Computed values

* zinc-blende ZnS in No. 216, Sb_Zn: DD-RSH-CAM distance from the Sb atom to its nearest neighbour, S (charge 0) 2.55 Å, displacement of the Sb atom from the lattice site (charge 0) 0.82 Å, distance from the Sb atom to its nearest neighbour, S (charge -1) 2.58 Å, displacement of the Sb atom from the lattice site (charge -1) 0.96 Å, distance from the Sb atom to its nearest neighbour, S (charge -2) 2.62 Å, displacement of the Sb atom from the lattice site (charge -2) 1.22 Å